Simulation summary

Q: What does DFT (r2SCAN) give for LiCdRe<sub>3</sub>N<sub>6</sub> in R3?
A: The ρ is 10.42 g/cm³, the formation energy ΔE<sub>cp</sub> relative to the most competing phases is -80 meV per atom and the cohesive energy (E<sub>coh</sub>) is 5.18 eV/atom.

Task: estimate the DFT (r2SCAN) result for NaTcO<sub>3</sub> in Pnma.
Answer: ρ 5.12 g/cm³, formation energy ΔE<sub>cp</sub> relative to the most competing phases -5 meV per atom, cohesive energy (E<sub>coh</sub>) 4.95 eV/atom and density of states at the Fermi level 0.31 per eV per atom

Q: What does r2SCAN+rVV10 give for Al3O4F in P-1?
A: The ρ is 3.83 g/cm³, the formation energy ΔE<sub>cp</sub> relative to the most competing phases is 26 meV per atom and the cohesive energy (E<sub>coh</sub>) is 6.37 eV/atom.

Task: estimate the DFT (r2SCAN) result for BCN in P3m1.
Answer: ρ 3.49 g/cm³, formation energy ΔE<sub>cp</sub> relative to the most competing phases 216 meV per atom and cohesive energy (E<sub>coh</sub>) 6.90 eV/atom
In experiments on BCN (hexagonal), the density is 2.221 g/cm³ (powder, X-ray density, sample 3 of 3, X-ray diffraction).

Task: estimate the r2SCAN+U result for ordered inverse spinel Mg<sub>2</sub>VO<sub>4</sub> in P4<sub>1</sub>22.
Answer: ρ 3.69 g/cm³ and formation energy ΔE<sub>cp</sub> relative to the most competing phases 21 meV per atom
Experimentally, Mg2VO4 (spinel, Fd-3m) has a density of 3.66 g/cm³ (X-ray density).

Task: estimate the r2SCAN+rVV10 result for FeBrCl<sub>2</sub> in C2/m.
Answer: ρ 3.52 g/cm³, formation energy ΔE<sub>cp</sub> relative to the most competing phases 0 meV per atom and cohesive energy (E<sub>coh</sub>) 3.25 eV/atom

Q: What does DFT (r2SCAN) give for NiZnGe in Pnma?
A: The ρ is 7.64 g/cm³, the formation energy ΔE<sub>cp</sub> relative to the most competing phases is 19 meV per atom, the cohesive energy (E<sub>coh</sub>) is 3.53 eV/atom and the density of states at the Fermi level is 0.40 per eV per atom.

Q: What does r2SCAN+U give for TlFe<sub>2</sub>O<sub>5</sub> in P-1?
A: The ρ is 7.16 g/cm³ and the formation energy ΔE<sub>cp</sub> relative to the most competing phases is 116 meV per atom.